crystal  theory  remark  hole barrier from the film into the substrate [eV]  electron barrier from the substrate into the film [eV]
Fm-3m MgS(100) on F-43m NbRuSb(110)  r2SCAN+rVV10 with HSE06 band edges  -  -2.07  0.769
orthorhombic V2MoO8(010) grown on monoclinic PbTi3O7(100)  r2SCAN+rVV10 with HSE06 band edges  -  -1.11  -2.44
I-42d CuAlS2(110) on Fm-3m HfO2(110)  r2SCAN+rVV10 with HSE06 band edges  -  3.29  0.994
orthorhombic GdScO3(110) grown on hexagonal WSe2(0001)  r2SCAN+rVV10 with HSE06 band edges  4f levels left out  -1.17  3.69
monoclinic ZrS3(001) grown on cubic YNiSb(110)  r2SCAN+rVV10 with HSE06 band edges  -  -1.46  0.109
tetragonal ZnIn2Se4(100) grown on cubic Si(110), coincidence cell 2  r2SCAN+rVV10 with HSE06 band edges  -  -0.690  0.0107
P-31m PbSb2O6(11-20) on Fd-3m Si(110), fit 2  r2SCAN+rVV10 with HSE06 band edges  -  -2.07  0.0307
trigonal BaMg2Bi2(0001) grown on cubic Ba2MgWO6(100)  r2SCAN+rVV10 with HSE06 band edges  -  4.31  0.595
rhombohedral KNdTe2(0001) grown on orthorhombic Pb2OClF(111)  r2SCAN+rVV10 with HSE06 band edges  4f levels left out  1.81  0.0672
cubic SnTe(100) grown on orthorhombic ZnO2H2(101)  r2SCAN+rVV10 with HSE06 band edges  -  4.66  -0.0118
rhombohedral MoS2(0001) grown on rhombohedral AgScO2(0001)  r2SCAN+rVV10 with HSE06 band edges  -  -0.496  -2.61
trigonal SrMg2Bi2(0001) grown on cubic Xe(111), coincidence cell 2  r2SCAN+rVV10 with HSE06 band edges  -  4.41  -2.00